Computed values

Pt2In3 [P-3m1], Cu substituting for In (6-fold site), 1 in 18 by GGA-PBEsol → D(E) averaged from about 0.4 eV below to about 0.4 eV above EF 0.255 states/eV per atom
FePt2Ga (100) surface [I4/mmm, #139], d_slab = 3.9 Å by SCAN+rVV10 → D(E) averaged from about 0.2 eV below to about 0.2 eV above EF 0.748 states/eV per atom, largest atomic spin magnetic moment 3.427 μ_B
FeNb2O6 [C2/m, #12] by HSE → formation energy -2.57 eV/atom
HfPdNiAl [P63mc], Au substituting for Ni, 1 in 8 by r²SCAN → substitution energy -0.04 eV
auricupride (AuCu3), Fe_Cu defect, substituted fraction x = 1/24 by GGA-PBEsol → substitution energy 0.79 eV
Sr2Sn3O8 [C2/m, #12] by HSE → lattice parameter a 11.91 Å, lattice parameter b 6.420 Å, lattice constant c 5.397 Å, theoretical density 5.658 g cm⁻³, ⟨dNN⟩ 2.116 Å, cell angle beta (conventional cell) 110.4 deg
RhCu5, (010) thin film, thickness ~7 Å, Ag replacing the outermost Cu atoms by GGA-PBEsol → WF 4.69 eV
Sn3SiO8 [Immm] by GGA-PBEsol → me* 0.22 mₑ
MgZn2F6 (10-10) surface [P-31m, #162], d_slab = 8.8 Å by r2SCAN+D4 → γ_surf 0.94 J/m2
Ba2Ca3Ag2 (110) surface [C2/m, #12], d_slab = 12.6 Å by HSE03 → D(E) averaged from about 0.2 eV below to about 0.2 eV above EF 0.858 states/eV per atom
Ag2Te3 [Immm], (001) surface, 14.9 Å film by PET-MAD-S 1.6 (machine-learned potential) → γ_surf 0.19 J/m2
PbSn3Se4 [Cmmm, #65], neutral Pb_Sn defect (site 1 of 2), supercell size: 32 atoms, reference: pure elements by GGA-PBEsol → defect formation energy -0.15 eV
L12 TaRh3 (111) surface, d_slab = 8.9 Å by optPBE-vdW → WF 5.11 eV
K2Pd2CoS4 [Fmmm], (110) surface, 10.5 Å film by LDA (remark: doubtful: it includes the strain energy of another functional's geometry) → γ_surf 0.94 J/m2
MgZnS2 [P3m1, #156], Cu_Mg defect, substituted fraction x = 1/9 by optPBE-vdW → total magnetization of the cell 0.998 μ_B, largest atomic spin magnetic moment 0.355 μ_B
Y2InN [R-3m, #166], P_N defect, substituted fraction x = 1/7 by r²SCAN → lattice parameter a 3.589 Å, lattice constant c 23.51 Å, mean distance between the dopant and its 6 nearest neighbours 2.649 Å, volume change per atom 3.369 %